Calculated properties

- orthorhombic AlTi2O5 (space group Cmcm, no. 63), (100) face: DFT-r2SCAN vacuum work function 3.33 eV
- rhombohedral NaMn3I8 (space group R-3m, no. 166): r2SCAN+rVV10 maximum local moment m_max 4.44 μB, volume magnetization μ0M 0.40 T, magnitude of the spin polarization at the Fermi level 100 %, ferromagnetic stabilization energy relative to the lowest competing magnetic order 5 meV per magnetic atom